DFT results

- Cu5PdNi2 (I4/mmm): DFT-r2SCAN DOS within ~0.2 eV of E_F 0.613 states/eV per atom, Hill shear modulus 62.62 GPa, Hill Young's modulus E_H 168.4 GPa, stiffness matrix element C11 229.5 GPa, stiffness matrix element C12 151.6 GPa, stiffness matrix element C13 162.1 GPa